Computed values

Cs2LiBiBr6 (space group Fm-3m); DFT-PBE; mean atomic volume 36.5 Å³/atom
NbMoN2 (space group Cm), biaxial ε∥ = -2%, (001) plane; DFT-PBEsol; mean atomic volume 9.9 Å³/atom
MoReSe4 (space group P-6m2), at 3 GPa; PBE+D3(BJ); mean atomic volume 18.4 Å³/atom
MoCu2Al (space group P4/mmm); DFT-PBE; mean atomic volume 13.4 Å³/atom
Ba2ZrTiO6 (space group P4/mmm), under 16 GPa pressure; DFT (LDA); mean atomic volume 12.4 Å³/atom
Cs2TlBiBr6 (space group P4/mmm), P4/mmm configuration, 33% heteroatomic pairs; DFT-PBE; mean atomic volume 43.7 Å³/atom
Mg3CdO4 (space group P2/m); SevenNet-0 (machine-learned potential); mean atomic volume 10.8 Å³/atom
divanadium nitride (space group P-3m1); DFT-r2SCAN; mean atomic volume 10.5 Å³/atom